1. amorphous SiO2 with an OH coverage of 4.1 nm⁻², etch step (*O)SiF3 + HF(g) + NH3(g) → *OH + NH3(g) + SiF4(g) (HF breaking the last Si-O back bond, with NH3 as the proton's relay; once the site has reacted with 2 HF), four-coordinate silicon site, initial bond distances 1.57, 1.57 and 1.57 Å to fluorine and 1.59 Å to oxygen, 1.45 nm² cell: HSE06-D3(BJ)//r²SCAN+rVV10 (remark: not checked against measurements; one patch of a glass that a learned potential made; one site of one small amorphous model; the surface is metastable, as it has a lower form) total desorption energy of both gaseous products 0.90 eV